DFT results

With HSE, we obtain for O interstitial defect in amorphous InGaZnO₄ (mean over 3 sites with 1 Ga + 2 Zn around the defect's anion, Fermi level at the conduction band minimum, against ½O2) (remark: a learned potential made the glass; not checked against measurements, and a related check on crystals missed) a formation energy (charge -2) of -1.30 eV.
Calculations on an O atom (bonded to 3 In at 2.09 to 2.13 Å) in amorphous indium-gallium oxide (1:1 In:Ga) (defect-free, melt-quenched sample 3) with r²SCAN with semicore states (remark: such values missed their lab check; a learned potential made the glass) yield a quadrupole coupling C_Q of ¹⁷O of 4.18 MHz.
Calculations on the third transition state in the aqueous cleavage of the Si-Si bond of SiH(SiH3)(OH)-SiH3 (a cluster model of silicon) by water (3 further explicit waters, in pure water, associative path; at this point: H transfer) with B3LYP-D4/C-PCM yield a Si-Si distance (bond to the leaving group) of 4.015 Å and a magnitude of the imaginary frequency of 924 cm-1.
Calculations on the dipolar dissociation (DD) channel e⁻ + GeHFCl → F⁻ + [GeHCl]⁺ + e⁻ (gas phase) with r²SCAN-D4//ωB97X-D3(BJ) (remark: not checked against measurements) yield a thermochemical threshold energy at 0 K of 9.97 eV.
Calculations on N on As's site next to a vacancy of Ga in zinc-blende GaAs (F-43m) (charge -1, spin 1, about Cs symmetry, nucleus: As with 3 Ga at 2.44 to 2.47 Å, 3.61 Å from the atom with the most spin) with DD-PBE0 on HSE06 geometries yield a quadrupole coupling eQVzz/h of ⁷⁵As of 40.6 MHz and a net spin on the atom (in its Voronoi cell) of 0.230 electrons.
Calculations on the etch step (*O)3SiH + HF(g) + HF(g) → (*O)3SiF + HF(g) + H2(g) (HF replacing H, with a second HF as the proton's relay) on α-cristobalite SiO2(101) with 4.9 Si-H per nm² (in-plane cell area of 1.63 nm²) with r²SCAN+rVV10 (remark: this method missed its lab check on barriers) yield an activation barrier (from the adsorbed state) of 1.41 eV, a transition-state energy (relative to the separated reactants) of 0.63 eV and a reverse barrier (from the adsorbed products) of 2.47 eV.
Calculations on electron-impact ion-pair dissociation of gas-phase [CuH]2 into CuH⁺ and CuH⁻ with CCSD(T)//ωB97X-D3(BJ) (remark: not checked against measurements) yield a thermochemical threshold energy at 0 K of 10.46 eV.
With TASK, we obtain for interstitial H atom in the vicinity of the a-Al₂O₃/a-InGa₃Zn₂O₈ interface (1.5 Å deep in the amorphous InGa₃Zn₂O₈ measured from interface #2, number of bonds: 1 to O for charge +1 e, 1 to Al and 1 to Zn for charge -1 e) (remark: one site in one model; shallow levels aren't counted) a stable charge across the gap of amorphous InGa3Zn2O8 of 1 e.
With r²SCAN, we obtain for an In atom (neighbours O at 2.08, 2.13, 2.16, 2.19 and 2.19 Å; nearest metal Zn at 3.12 Å; 4.81 Å from the defect) at an O vacancy (charge +1; the missing O was bonded to 1 In and 2 Ga; nearest metals Ga at 1.8 Å, In at 2.0 Å, Ga at 2.2 Å, Zn at 3.4 Å and In at 3.6 Å) in a-In–Ga–Zn–O with cation ratio In:Ga:Zn = 2:1:1 (remark: not checked against measurements; a learned potential made the glass; this method's Ga and In couplings were 30 to 70% too small in two measured radicals; the isotropic part lacks core polarization; this form is never the stable one in HSE06) an isotropic ¹¹⁵In hyperfine coupling of 120 MHz, a principal ¹¹⁵In hyperfine value (smallest in size) of 117 MHz, a principal ¹¹⁵In hyperfine value (middle in size) of 118 MHz and a principal ¹¹⁵In hyperfine value (largest in size) of 126 MHz.
With r²SCAN+rVV10, we obtain for α-PbO₂-type TiO₂ with 2 Zn and 4 Ta both substituting for Ti per 12 formula units (most stable configuration found, cell and ions fully relaxed, P-1 symmetry) (remark: not checked against measurements; the α-PbO2-type cell's phonons weren't tested) a mean bond length of Ti of 1.934 Å, an effective coordination number of Ti of 5.4, a mean bond length of Ta of 1.973 Å, an effective coordination number of Ta of 5.6, a mean bond length of Zn of 2.070 Å and an effective coordination number of Zn of 5.4.
Calculations on Si₂H₆* dissociation to SiH₃SiH₂* + H* on F/Mo(110) with 7.1 F atoms/nm² (A = 1.12 nm²) with RPBE//rev-vdW-DF2 (remark: the layer rearranges into a higher form than its reference, and a lower one may exist; an adsorbate has partly split; an adsorbed state may be short-lived; it may split as it lands; the barrier may be far too high, as the path may not begin at the reactant's lowest pose) yield an activation barrier from the adsorbed reactant of 0.53 eV.
Calculations on a vacancy on the La sublattice in rhombohedral perovskite lanthanum aluminium oxide (global-minimum configuration found for each charge state) with HSE (remark: rough, as the host's stress is far from linear; the supercell may bias an open shell's anisotropy; not checked against measurements) yield a slope of the formation energy with tensile biaxial strain in the (001) plane (charge -1, Fermi level at the valence band top) of 18 meV/%, a slope of the formation energy with tensile strain under uniaxial stress along [100] (charge -1, Fermi level at the valence band top, minimum over orientations) of -19 meV/% and a slope of the formation energy with tensile strain under uniaxial stress along [100] (charge -1, Fermi level at the valence band top, maximum over orientations) of 50 meV/%.
With transition-state theory on r²SCAN+rVV10, we obtain for the reaction [C2H3O2]* + TiCl4 → Cl* + [C2H3O2]TiCl3 at a full inhibitor layer of acetic acid (bound by AcOH + NH2* → C2H3O2* + NH3; 4.3 per nm²), less one molecule per cell, on a-Si₃N₄ slab terminated by NH₂ (4.3 nm⁻²) and NH (4.3 nm⁻²) (A = 1.16 nm², P = 10 Pa) (remark: not checked against measurements; its edge-sharing tetrahedra may be unusually reactive; one patch of a glass that a learned potential made; the slab has a lower form; with estimated vibrations) a log10 of the prefactor of the reaction from the adsorbed state in s⁻¹ (250 °C) of 13.1 and a log10 of the rate constant of the reaction from the adsorbed state in s⁻¹ (250 °C) of -8.7.
With r²SCAN+rVV10, we obtain for a surface Si atom (bonded to 3 Si, and to N of the adsorbate; 0.4 Å below the adsorbate-free surface's top heavy atom) beside intact adsorbed pyridine on pristine p(2×2)-reconstructed Si(100) with buckled dimers (adsorbed at an areal density of 0.85/nm²) a shortest bond length Si-Si of 2.36 Å, a longest bond length Si-Si of 2.42 Å and a bond length Si-N (to the adsorbate) of 1.89 Å.
With PBEsol at r²SCAN's lattice, we obtain for a substitutional W impurity at the Hf site neighboring a substitutional Si impurity at the Hf site in monoclinic hafnium(IV) oxide (charge +2, C1 symmetry, local vibrational mode: the 2nd highest of 2, mainly a stretch of O-Si) (remark: its lab check passed, but had no case like this) a harmonic wavenumber of 839 cm-1.
Calculations on a substitutional Fe impurity at the Ga site in monoclinic gallium sesquioxide (charge +1, spin 2, on the Ga site with 6 O at a mean 2.00 Å, about C1 symmetry, nucleus: O with 1 Fe at 1.87 Å and 2 Ga at 1.88 Å, 1.87 Å from the atom with the most spin) with HSE (remark: the ground state is unsure) yield a principal ¹⁷O hyperfine value (smallest in size) of -3.26 MHz, a principal ¹⁷O hyperfine value (middle in size) of -6.51 MHz, a principal ¹⁷O hyperfine value (largest in size) of -12.7 MHz and a core-polarization part of the isotropic ¹⁷O hyperfine coupling of 1.49 MHz.
Calculations on an O atom (bonded to 4 In; 2.61 Å from the defect) at interstitial H (charge -1; as H on metal; nearest metals In at 1.8 Å, In at 2.0 Å, In at 2.2 Å, In at 3.0 Å and In at 3.4 Å) in amorphous In2O3 with r²SCAN (remark: such values missed their lab check; a learned potential made the glass; usually not the lowest form at this charge; includes a lasting rearrangement of the glass) yield a quadrupole coupling C_Q of ¹⁷O of 2.99 MHz and a field-gradient asymmetry η of 0.25.
With r²SCAN+rVV10, we obtain for an individual Ir adatom on Ir(111) with a 25% monolayer coverage of N (remark: this method missed its lab check on metal adatoms; the added element's arrangement is assumed) an adsorption energy from the free atom (negative if bound) of -5.961 eV.
With HSE, we obtain for O vacancy decorated with 2 F atoms near the amorphous Al₂O₃/amorphous In₃GaZn₂O₈ interface (at a depth of 6.7 Å in amorphous In₃GaZn₂O₈ from interface 2) (remark: one site in one model; the defect moves or rebonds away from this site; a lower structure may be missing; not checked against measurements) a binding energy (positive if bound) relative to 2 separate atoms of interstitial F 5.9 Å into the amorphous In3GaZn2O8 (Fermi level at the VBM of amorphous In3GaZn2O8) of -0.03 eV, a binding energy (positive if bound) relative to 2 separate atoms of interstitial F 5.9 Å into the amorphous In3GaZn2O8 (Fermi level at mid-gap of amorphous In3GaZn2O8) of -0.03 eV and a binding energy (positive if bound) relative to 2 separate atoms of interstitial F 5.9 Å into the amorphous In3GaZn2O8 (Fermi level at the CBM of amorphous In3GaZn2O8) of -0.03 eV.
Calculations on AlHMe2 adsorbed on amorphous Al2O3 with 7.2 OH per nm² (coverage 0.90 per nm², intact) with ωB97M-V//r²SCAN+rVV10 (remark: not checked against measurements; one small patch, and a learned potential made the glass; counts from the monomer, though the vapour can be largely dimers; the surface is metastable, as it has a lower form; a bond of the surface opens) yield an adsorption energy (negative if bound) of -2.15 eV.
Calculations on Be on C's site in C (Fd-3m) (net spin 3 μB at charge +1 and 2 μB at charge 0) with DD-r²SCAN (remark: the spin is unsure; such values missed their lab check) yield a vertical emission energy if radiative (electron capture at charge +1) of 5.06 eV and a vertical photoionization energy (hole release from charge +1) of 0.52 eV.
With LAK on r²SCAN geometries, we obtain for an O atom (bonded to 2 In and 1 Ga at 1.81 to 2.12 Å) in a-In–Ga–Zn–O with cation ratio In:Ga:Zn = 2:2:1 (defect-free, melt-quenched sample 1) (remark: such values missed their lab check; a learned potential made the glass) a quadrupole coupling C_Q of ¹⁷O of 6.16 MHz.
With transition-state theory on r²SCAN+rVV10, we obtain for the reaction Ru(EtCp)2 → C14H17Ru* + H* (by C-H scission; Ru(EtCp)2 = bis(ethylcyclopentadienyl)ruthenium) at a full inhibitor layer of butylphosphonic acid (bound by BuPO3H2 → PC4H10O3* + ½ H2; 5.7 per nm²) on clean Ru(0001) surface (A = 1.57 nm², P = 10 Pa) (remark: not checked against measurements; a structure isn't fully relaxed; a surface atom is drawn up, over an unknown barrier; from a constrained structure, not a true saddle; the final products' energy is unknown; the reference layer relaxed to a lower form; with estimated vibrations) a log10 of the net rate per site in s⁻¹, ignoring competing reactions (150 °C) of -90.7, a log10 of the net rate per site in s⁻¹, ignoring competing reactions (250 °C) of -73.7 and a log10 of the net rate per site in s⁻¹, ignoring competing reactions (350 °C) of -62.1.
With r²SCAN, we obtain for an In atom (bonded to 4 O and 1 H; to 5 O without the defect; 1.89 Å from the defect) at an O vacancy holding two H (charge +2; as one H on metal and a hydroxyl; the missing O was bonded to 2 In and 2 Zn; nearest metals Zn at 1.9 Å, In at 2.0 Å, In at 2.3 Å, Zn at 3.0 Å and Zn at 3.5 Å) in amorphous indium-zinc oxide (1:2 In:Zn) (remark: such values missed their lab check, which had only other elements; a learned potential made the glass) a quadrupole coupling C_Q of ¹¹⁵In of -211 MHz and a field-gradient asymmetry η of 0.70.
With ωB97M-V without VV10//ωB97X-D3(BJ), we obtain for gaseous SiF(NHMe) (name: fluoro(methylamido)silicon) a dipole moment of 2.48 D.
With r²SCAN+rVV10, we obtain for vacancy-compensated La-doped HfO₂ (monoclinic, P21/c) with 6.25% La on cation sites and 1.56% vacancies on O sites (coherent with the (111) plane of the polar phase at -3% biaxial strain, in its own most stable orientation, one SQS supercell (Hf₃₀La₂O₆₃)) an effective coordination number of La of 6.2, a mean bond length of La of 2.350 Å, an effective coordination number of Hf of 6.4, a mean bond length of Hf of 2.108 Å, an effective coordination number of O of 3.3 and a mean bond length of O of 2.115 Å.
Calculations on Si lattice sites left vacant at random in pentatitanium trisilicide (P6₃/mcm) (c = 6.2/100 per lattice site, or 17% relative to Si sites only) with LDA on PBEsol geometries (remark: run without spin, though such a defect may be magnetic) yield a density of states at the Fermi level of 0.87 states/(eV atom).
Calculations on aqueous Ge-H bond hydrolysis in GeH(GeH₃)F-H (a Ge model cluster) (3 additional explicit water molecules, pure water, direct pathway without an adduct, not the lowest path found) with LC-ωPBE-D3(BJ)/SMD//B3LYP-D4 (remark: this method missed its lab check; ωB97M-V's barriers for Ge and SiGe are far above those from measured etch rates) yield a Gibbs energy barrier at 25 °C (largest rise from the reactants or any minimum reached first) of 144.9 kJ/mol.
With rev-vdW-DF2, we obtain for the Si-terminated C49-TiSi₂(021) slab (cell edges a < c < b) with adsorbed SiF₂I₂ a zero-point energy change on adsorption of 0.02 eV, a net Bader charge on the adsorbate of -0.02 e, a work function change on adsorption (one adsorbate per 1.36 nm²) of 0.08 eV and a highest harmonic wavenumber of the adsorbate of 914 cm-1.
With LAK + Landauer transport, we obtain for the Σ3 (110)/(114)[1-10] asymmetric tilt grain boundary in fluorite CoSi2 (remark: the same calculation in r2SCAN missed its lab check on pure metals' clean boundaries; a lower structure may exist) a specific resistance of 1.78 fΩ m², a mean electron reflection probability (incident from the (110) grain) of 58.5 %, a mean electron reflection probability (incident from the (114) grain) of 58.4 % and a Landauer conductance per area of 0.3291 ×10¹⁵ S/m².
Calculations on dissociation of adsorbed CH₃CCH into adsorbed CH₃CC and an adsorbed H atom on Si-terminated IrSi(011) (axes b < a < c) with optB88-vdW//rev-vdW-DF2 (remark: not checked against measurements) yield a reaction energy (each species adsorbed separately) of 0.55 eV.
Calculations on dissociative electron ionisation of an isolated CI₄ molecule into CI₃⁺, atomic iodine and 2 outgoing electrons with ωB97M-V//ωB97X-D3(BJ) yield a thermochemical threshold energy at 0 K of 9.07 eV.